First-principles data

We ran r2SCAN+rVV10 on Pnnm CuSe2(010) on Fm-3m Mg2Ge(110) and found that its shortest distance across is 2.50 Å and its interface dipole is 1.05 eV.
When trigonal CaZn₂As₂(0001) on cubic C(110) is calculated with r2SCAN+rVV10, the shortest distance across is 2.06 Å.
We ran r2SCAN+rVV10 on cubic HfW₂(111) on rhombohedral AlF₃(0001) and found that its shortest distance across is 2.05 Å and its interface dipole is -2.97 eV.
We ran r2SCAN+rVV10 on P6222 TaGe2(0001) on Fm-3m CdF2(111) and found that its shortest distance across is 1.99 Å and its interface dipole is -0.05 eV.
When cubic ZrN(100) on cubic ZrOS(110) is calculated with r2SCAN+rVV10, the shortest distance across is 2.23 Å and the interface dipole is -1.89 eV.
We ran r2SCAN+rVV10 on orthorhombic TiGe₂(001) on β-Zr₂N₂S(0001) and found that its shortest distance across is 1.95 Å and its interface dipole is -0.20 eV.
When P63/mmc C(0001) on R-3c AlF3(0001) is calculated with r2SCAN+rVV10, the shortest distance across is 3.02 Å and the interface dipole is -0.17 eV.
We ran r2SCAN+rVV10 on hexagonal Re(0001) on orthorhombic PdS₂(001) and found that its shortest distance across is 2.32 Å and its interface dipole is 0.06 eV.